Computed values

Crystal; System; Method; Remark; Result
a-SiO₂ slab with 4.1 surface OH per nm²; bis(cyclopentadienyl)dihydridomolybdenum adsorbed, A = 1.45 nm² per cell; transition-state theory on rev-vdW-DF2//r²SCAN+rVV10; "not checked against measurements; one patch of a glass that a learned potential made; the slab has a lower form"; "Arrhenius activation energy of molecular desorption at 250 °C 1.03 eV; common logarithm of k_des in s⁻¹ for the molecularly adsorbed species leaving intact at 150 °C 5.0; common logarithm of k_des in s⁻¹ for the molecularly adsorbed species leaving intact at 250 °C 7.4; common logarithm of k_des in s⁻¹ for the molecularly adsorbed species leaving intact at 350 °C 9.0; common logarithm of k_des in s⁻¹ for the molecularly adsorbed species leaving intact at 450 °C 10.1"
bare ruthenium(0001); "RuO4 adsorbed on a full inhibitor layer of iodoethane (bound by EtI → C2H4* + I* + ½ H2; 2.5 per nm²), A = 1.57 nm² per cell"; transition-state theory on rev-vdW-DF2//r²SCAN+rVV10; "not checked against measurements; its electronic state is in doubt; the inhibitors move aside, over an unknown barrier; with estimated vibrations"; "Arrhenius activation energy of molecular desorption at 250 °C 2.92 eV; common logarithm of k_des in s⁻¹ for the molecularly adsorbed species leaving intact at 150 °C -17.1; common logarithm of k_des in s⁻¹ for the molecularly adsorbed species leaving intact at 250 °C -10.4; common logarithm of k_des in s⁻¹ for the molecularly adsorbed species leaving intact at 350 °C -5.9"
bare Mo(110); "MoO2Cl2 adsorbed on a full inhibitor layer of aniline (bound by aniline → C6H6N* + ½ H2; 2.6 per nm²), 1.54 nm² cell"; transition-state theory on rev-vdW-DF2//r²SCAN+rVV10; "not checked against measurements; the adsorbed precursor is ionized, so this holds only at about one per cell; with estimated vibrations"; "Arrhenius activation energy of molecular desorption at 400 °C 0.83 eV; common logarithm of k_des in s⁻¹ for the molecularly adsorbed species leaving intact at 250 °C 8.4; common logarithm of k_des in s⁻¹ for the molecularly adsorbed species leaving intact at 400 °C 10.2; common logarithm of k_des in s⁻¹ for the molecularly adsorbed species leaving intact at 550 °C 11.3"
amorphous Si₃N₄ with 4.3 NH₂ and 4.3 NH per 100 Å² of surface; benzoic acid adsorbed, A = 1.16 nm² per cell; transition-state theory on ωB97M-V//r²SCAN+rVV10; "not checked against measurements; one patch of a glass that a learned potential made; the slab has a lower form"; "Arrhenius activation energy of molecular desorption at 250 °C 1.09 eV; common logarithm of k_des in s⁻¹ for the molecularly adsorbed species leaving intact at 150 °C 5.3; common logarithm of k_des in s⁻¹ for the molecularly adsorbed species leaving intact at 250 °C 7.8; common logarithm of k_des in s⁻¹ for the molecularly adsorbed species leaving intact at 350 °C 9.5; common logarithm of k_des in s⁻¹ for the molecularly adsorbed species leaving intact at 450 °C 10.7"
hydroxylated monoclinic HfO2(-111), with 2.3 terminal OH and 2.3 bridging OH per nm²; HfCl4 adsorbed, 1.31 nm² cell; transition-state theory on optB88-vdW//r²SCAN+rVV10; not checked against measurements; "Arrhenius activation energy of molecular desorption at 250 °C 2.56 eV; common logarithm of k_des in s⁻¹ for the molecularly adsorbed species leaving intact at 150 °C -12.8; common logarithm of k_des in s⁻¹ for the molecularly adsorbed species leaving intact at 250 °C -7.0; common logarithm of k_des in s⁻¹ for the molecularly adsorbed species leaving intact at 350 °C -3.0; common logarithm of k_des in s⁻¹ for the molecularly adsorbed species leaving intact at 450 °C -0.2"
bare tungsten(110); "bis(ethylbenzene)molybdenum adsorbed on a full inhibitor layer of 3-hexyne (bound by hexyne → C6H9* + ½ H2; 3.4 per nm²), less one molecule per cell,, A = 1.48 nm² per cell"; transition-state theory on r²SCAN+rVV10; "not checked against measurements; a structure isn't fully relaxed; with estimated vibrations"; "Arrhenius activation energy of molecular desorption at 250 °C 0.95 eV; base-10 logarithm of the Arrhenius A factor for non-dissociative desorption in s⁻¹ at 250 °C 18.4; common logarithm of k_des in s⁻¹ for the molecularly adsorbed species leaving intact at 150 °C 7.1; common logarithm of k_des in s⁻¹ for the molecularly adsorbed species leaving intact at 250 °C 9.3; common logarithm of k_des in s⁻¹ for the molecularly adsorbed species leaving intact at 350 °C 10.8"
amorphous Al2O3 with 7.2 OH per nm²; "Mo(CO)6 adsorbed on a full inhibitor layer of butyltrihydroxysilane (bound by Si(nBu)(OH)3 + OH* → SiC4H11O3* + H2O; 3.6 per nm²), less one molecule per cell,, 1.11 nm² cell"; transition-state theory on ωB97M-V//r²SCAN+rVV10; "not checked against measurements; one patch of a glass that a learned potential made; the reference layer relaxed to a lower form; the slab has a lower form; with estimated vibrations"; "Arrhenius activation energy of molecular desorption at 250 °C 0.69 eV; common logarithm of k_des in s⁻¹ for the molecularly adsorbed species leaving intact at 150 °C 8.1; common logarithm of k_des in s⁻¹ for the molecularly adsorbed species leaving intact at 250 °C 9.7; common logarithm of k_des in s⁻¹ for the molecularly adsorbed species leaving intact at 350 °C 10.8"